Simulation summary

Within r²SCAN+D3(BJ), a neutral vacancy on the nitrogen sublattice (V$_\text{N}$) (site 2 of 8) in Ge$_{4}$SnSiN$_{8}$ (space group P1, no. 1) (28-atom host supercell, chemical potentials taken from the elemental phases) (remark: doubtful: it includes the strain energy of another functional's geometry) is found to have a formation energy of 2.84 eV.